Calculations on Ba2Pt5Cu5 [Pmmm] with r²SCAN yield a density of 12.25 g/cm³, an energy above competing phases of 0 meV/atom, a cohesive energy of 4.83 eV/atom and a states at Fermi level of 0.29 per eV per atom. With r²SCAN, we obtain for Ag7CoCr8Zr8S32 [Fmm2] a density of 4.35 g/cm³, an energy above competing phases of 19 meV/atom and a cohesive energy of 4.63 eV/atom. With r²SCAN, we obtain for Ba3Al5 [P63/mmc, #194] a density of 3.77 g/cm³, an energy above competing phases of 6 meV/atom, a cohesive energy of 3.30 eV/atom and a states at Fermi level of 0.40 per eV per atom. Calculations on ReCd8Zn7Si16P32 [C2, #5] with r²SCAN yield a density of 3.86 g/cm³, an energy above competing phases of 55 meV/atom and a cohesive energy of 3.56 eV/atom. Calculations on ordered AlAs0.25P0.75 [Amm2, #38] with r2SCAN+rVV10 yield a density of 2.73 g/cm³, an energy above competing phases of 5 meV/atom and a cohesive energy of 4.28 eV/atom. Calculations on Ca4MnO5 [I4/m, #87] with r2SCAN+U yield a density of 3.72 g/cm³ and an energy above competing phases of 16 meV/atom. Calculations on Hg7Cd8ReTe8S8 [P1, #1] with r2SCAN+rVV10 yield a density of 6.74 g/cm³. With r²SCAN, we obtain for Ti6C2N [C2/m, #12] a density of 4.64 g/cm³, an energy above competing phases of 37 meV/atom, a cohesive energy of 6.30 eV/atom and a states at Fermi level of 0.85 per eV per atom. Calculations on AgAsO3 [C2/c] with r²SCAN yield a density of 5.36 g/cm³, an energy above competing phases of 39 meV/atom and a cohesive energy of 3.80 eV/atom. With r2SCAN+U, we obtain for CaV3O8 [P21/m, #11] a density of 3.08 g/cm³ and an energy above competing phases of 57 meV/atom. Calculations on HfZr5N3 [Cmmm, #65] with r²SCAN yield a density of 7.80 g/cm³, an energy above competing phases of 2 meV/atom, a cohesive energy of 6.84 eV/atom and a states at Fermi level of 0.42 per eV per atom. Calculations on BaZn(CO3)F2 [P63/m] with r²SCAN yield a density of 4.99 g/cm³, an energy above competing phases of -21 meV/atom and a cohesive energy of 5.25 eV/atom. With r²SCAN, we obtain for Pd48GeP15 [Cm, #8] a density of 9.97 g/cm³, an energy above competing phases of 1 meV/atom, a cohesive energy of 4.43 eV/atom and a states at Fermi level of 0.32 per eV per atom. With r2SCAN+rVV10, we obtain for FeCo5Ga2 [I4/mmm, #139] a density of 8.88 g/cm³, an energy above competing phases of 43 meV/atom, a cohesive energy of 4.64 eV/atom and a states at Fermi level of 0.39 per eV per atom. With r²SCAN, we obtain for Dy3Er2S6 [C2/m] a density of 6.87 g/cm³, an energy above competing phases of 3 meV/atom and a states at Fermi level of 0.34 per eV per atom. With r2SCAN+rVV10, we obtain for KCuSe [P63/mmc] a density of 4.27 g/cm³ and a cohesive energy of 3.39 eV/atom. With r²SCAN, we obtain for CuMgVO4 [Cmcm] a density of 4.40 g/cm³, an energy above competing phases of 18 meV/atom and a cohesive energy of 5.36 eV/atom. Calculations on Ti2Cu [I4/mmm, #139] with r2SCAN+rVV10 yield a density of 5.85 g/cm³, an energy above competing phases of -20 meV/atom, a cohesive energy of 4.77 eV/atom and a states at Fermi level of 0.44 per eV per atom. Calculations on B1 MgO with r²SCAN yield a density of 3.60 g/cm³, an energy above competing phases of -1570 meV/atom and a cohesive energy of 5.25 eV/atom. As measured, it has a density of 3.6 g/cm³ (periclase, cubic) and a cohesive energy of 1000 kJ/mol (not a direct heat of vaporisation). With r²SCAN, we obtain for Heusler Ni2MnSn a density of 8.86 g/cm³, an energy above competing phases of 11 meV/atom, a cohesive energy of 4.19 eV/atom and a states at Fermi level of 0.50 per eV per atom. Calculations on TaVCo [Amm2, #38] with r²SCAN yield a density of 11.68 g/cm³, an energy above competing phases of 29 meV/atom, a cohesive energy of 5.95 eV/atom and a states at Fermi level of 0.87 per eV per atom. With r²SCAN, we obtain for Y4As3Se [I4/mmm, #139] a density of 5.60 g/cm³, an energy above competing phases of 1 meV/atom, a cohesive energy of 5.38 eV/atom and a states at Fermi level of 0.21 per eV per atom. Calculations on Pt4Cu5 [I4/mmm, #139] with r²SCAN yield a density of 15.32 g/cm³, an energy above competing phases of 40 meV/atom, a cohesive energy of 4.82 eV/atom and a states at Fermi level of 0.66 per eV per atom. With r²SCAN, we obtain for HfTi2NbO [P4/mmm] (no spin) a density of 8.23 g/cm³, a cohesive energy of 6.13 eV/atom and a states at Fermi level of 0.75 per eV per atom. With r²SCAN, we obtain for LaYIn6 [P4/mmm, #123] a density of 7.37 g/cm³, an energy above competing phases of 3 meV/atom, a cohesive energy of 3.37 eV/atom and a states at Fermi level of 0.51 per eV per atom. Calculations on ordered Ga0.75Al0.25As [I-42m, #121] with r²SCAN yield a density of 4.88 g/cm³, an energy above competing phases of 3 meV/atom and a cohesive energy of 3.44 eV/atom. Calculations on InSe [I4/mmm, #139] with r²SCAN yield a density of 6.43 g/cm³, an energy above competing phases of 76 meV/atom and a cohesive energy of 3.07 eV/atom. In experiments on InSe (rhombohedral, R3m), the density is 5.59 g/cm³. Calculations on BaGd2MgO5 [Immm, #71] with r²SCAN yield a density of 7.24 g/cm³, an energy above competing phases of 10 meV/atom and a cohesive energy of 6.24 eV/atom. Calculations on Cd2InSb5 [C2/m, #12] with r2SCAN+rVV10 yield a density of 7.05 g/cm³, an energy above competing phases of 144 meV/atom, a cohesive energy of 2.36 eV/atom and a states at Fermi level of 0.47 per eV per atom. Calculations on Th3Ge2 [P4/mbm] with r²SCAN yield a density of 10.50 g/cm³, an energy above competing phases of -4 meV/atom, a cohesive energy of 5.87 eV/atom and a states at Fermi level of 0.82 per eV per atom. Measurements on it find a density of 10.48 g/cm³ (tetragonal). With r²SCAN, we obtain for Ni5Pd7 [C2/m, #12] a density of 10.72 g/cm³, an energy above competing phases of 32 meV/atom, a cohesive energy of 4.32 eV/atom and a states at Fermi level of 0.79 per eV per atom. Calculations on Ni3Cu2Al [P-3m1, #164] with GGA-PBEsol yield a density of 8.27 g/cm³, an energy above competing phases of 36 meV/atom and a states at Fermi level of 0.76 per eV per atom.